Compound & Space group & measured & Method & Total magnetic moment per atom [μB/atom] \\
\hline
CoAsTe & Pbca, #61 & - & DFT (r2SCAN) & 0.0 \\
MgZrPd$_{2}$ & Fm$\bar{3}$m, #225 & - & DFT (r2SCAN) & 0.0 \\
FePd3 & I4/mmm & FePd3 (Cu3Au type, Pm-3m): saturation moment per atom 1 μB (approximate value) & DFT (r2SCAN) & 1.0 \\
MoTcO5 & Pnma & - & r2SCAN+U & 0.0 \\
RbTl$_{2}$SbF$_{6}$ & Cm, #8 & - & r2SCAN+rVV10 & 0.0 \\
MnNi2Be2 & I4mm & - & DFT (r2SCAN) & 0.0 \\
LiSr2CoN2 & P42/mnm & - & DFT (r2SCAN) & 0.3 \\
Tl$_{2}$ZnSnTe$_{4}$ & I$\bar{4}$2m, #121 & - & r2SCAN+rVV10 & 0.0 \\
Nb$_{3}$Mo$_{3}$Re$_{2}$ & R32, #155 & - & DFT (r2SCAN) & 0.0 \\
NiS$_{2}$O$_{7}$ & P2$_{1}$, #4 & - & DFT-PBE & 0.0 \\
Ta$_{4}$C$_{2}$N & P6$_{3}$/mmc, #194 & - & DFT (r2SCAN) & 0.0 \\
Pd$_{4}$Al & I4/m, #87 & - & DFT-PBE & 0.0 \\
MnLa2C6Sb & R3m & - & r2SCAN+rVV10 & 0.0 \\
cadmium hexafluorozirconate & Fm$\bar{3}$m, #225 & - & DFT-PBE & 0.0 \\
KLa$_{2}$NbO$_{6}$ & P2$_{1}$/c, #14 & - & DFT (r2SCAN) & 0.0 \\
titanium trichloride & Pnma, #62 & - & DFT-PBE & 0.2 \\